Relaxed structures from a DFT study of Ca on Al's site next to Mg on Al's site in AlN (P63mc)

They can include metastable forms, forms that only their symmetry keeps from distorting, and reference structures, such as a clean host or a free molecule. Many lattices were held, and may come from another functional. Learned potentials proposed many of the starting structures, and made any amorphous part.

A supercell with the defect (78 Al, 1 Ca, 1 Mg and 80 N atoms, charge -1, net moment 1 μB), relaxed in HSE06:
160
Lattice="-12.4285 0 0 6.2142 -5.3817 9.9579 -1.5536 13.4542 0" pbc="T T T"
Al -3.106 1.801 0.006
Al -1.561 4.495 0.005
Al -12.423 7.168 0.001
Al -9.316 7.162 0.003
Al -6.214 7.182 0.005
Al -3.122 7.163 0.012
Al -6.217 12.555 0.005
N -1.788 -0.754 1.812
N -1.551 9.577 1.808
N -7.721 -0.893 1.892
N -4.702 -0.892 1.901
N -10.498 -0.679 1.878
N -9.279 1.845 1.896
N -6.216 1.8 1.895
N -3.141 1.848 1.901
N -0.006 1.795 1.906
N -10.867 4.468 1.904
N -7.753 4.503 1.899
N -4.68 4.488 1.9
N -1.559 4.484 1.903
N -3.14 7.119 1.908
N 0.03 7.112 1.899
N -9.317 7.162 1.906
N -6.218 7.183 1.905
N -10.878 9.854 1.906
N -7.771 9.859 1.906
N -4.66 9.868 1.901
Ca -1.477 11.697 2.337
Al -7.757 0.899 2.482
Al -4.664 0.902 2.48
Al -1.606 0.934 2.484
Al -10.833 1.032 2.528
Al -9.297 3.619 2.491
Al -6.217 3.585 2.487
Al -3.123 3.613 2.489
Al -0.009 3.595 2.488
Al -10.86 6.254 2.495
Al -7.758 6.287 2.498
Al -4.684 6.267 2.501
Al -1.556 6.275 2.483
Al -3.112 8.918 2.478
Al 0.002 8.9 2.48
Al -9.32 8.952 2.489
Al -6.209 8.971 2.495
Al -10.749 11.624 2.531
Al -7.755 11.652 2.495
Al -4.696 11.683 2.482
N -9.306 -1.802 4.413
N -6.213 -1.793 4.392
N -3.108 -1.788 4.389
N -7.769 0.893 4.386
N -4.662 0.898 4.386
N -1.559 0.906 4.393
N 1.555 0.916 4.411
N -9.315 3.593 4.391
N -6.22 3.585 4.388
N -3.11 3.594 4.388
N -0.003 3.59 4.388
N -7.763 6.282 4.399
N -4.673 6.279 4.403
N -1.553 6.276 4.383
N 1.56 6.273 4.394
N -9.322 8.964 4.389
N -6.213 8.967 4.399
N -3.104 8.966 4.384
N 0.003 8.96 4.388
N 0.015 -1.786 4.597
Al -7.758 -0.895 4.996
Al -4.656 -0.897 4.98
Al -1.55 -0.894 5.005
Al 1.565 -0.89 5.029
Al -9.311 1.8 4.988
Al -6.214 1.79 4.975
Al -3.111 1.798 4.979
Al -0.011 1.797 4.989
Al -7.764 4.489 4.989
Al -4.664 4.481 4.975
Al -1.557 4.487 4.978
Al 1.552 4.48 4.977
Al -9.319 7.172 4.987
Al -6.218 7.178 5.015
Al -3.106 7.178 4.971
Al -0.001 7.171 4.975
Al -7.769 9.867 4.973
Al -4.649 9.873 4.969
Al -1.551 9.865 5.006
Al 1.548 9.854 4.987
N -6.224 -3.576 6.858
N -3.091 -3.577 6.862
N 0.004 -3.614 6.91
N 3.101 -3.587 6.882
N -7.764 -0.893 6.888
N -4.663 -0.899 6.88
N -1.57 -0.879 6.906
N 1.581 -0.881 6.919
N -6.215 1.784 6.871
N -3.11 1.794 6.878
N -0.001 1.796 6.887
N 3.111 1.79 6.877
N -7.769 4.478 6.883
N -4.658 4.467 6.857
N -1.556 4.482 6.878
N 1.549 4.478 6.868
N -9.327 7.176 6.882
N -6.22 7.175 6.93
N -3.097 7.176 6.86
N -0.001 7.172 6.868
Al 0.001 -1.795 7.429
Al -6.214 -1.791 7.476
Al -3.106 -1.789 7.476
Al 3.115 -1.794 7.484
Al -7.768 0.9 7.477
Al -4.659 0.895 7.469
Al -1.557 0.904 7.48
Al 1.556 0.905 7.483
Al -6.207 3.58 7.457
Al -3.108 3.585 7.473
Al -0.003 3.59 7.474
Al 3.098 3.581 7.462
Al -7.793 6.264 7.521
Al -4.631 6.257 7.462
Al -1.552 6.279 7.467
Al 1.543 6.272 7.458
Al -6.212 9.01 7.462
Al -3.11 8.962 7.472
Al 0.003 8.96 7.48
Al 3.109 8.977 7.46
N 4.658 -4.456 9.344
N -4.657 -4.311 9.31
N 3.066 3.547 9.341
N -6.193 3.566 9.341
N -4.521 6.193 9.309
N 1.51 6.266 9.338
N -1.557 -4.488 9.374
N 1.559 -4.486 9.378
N -6.229 -1.763 9.374
N -3.09 -1.761 9.372
N 0.001 -1.796 9.354
N 3.106 -1.787 9.378
N -4.655 0.891 9.366
N -1.545 0.904 9.376
N 1.542 0.893 9.376
N 4.654 0.904 9.375
N -3.091 3.559 9.373
N -0.004 3.587 9.371
N 4.54 6.205 9.41
N -1.531 6.274 9.361
Mg -6.174 7.203 9.788
Al -6.213 -3.567 9.945
Al -3.104 -3.557 9.943
Al -0.001 -3.587 9.946
Al -1.538 -0.888 9.948
Al 4.638 4.407 9.93
Al -4.646 4.473 9.942
Al -3.089 7.158 9.94
Al 3.037 7.194 9.931
Al -4.658 -0.899 9.956
Al 1.544 -0.9 9.952
Al -1.554 4.484 9.954
Al 1.552 4.486 9.952
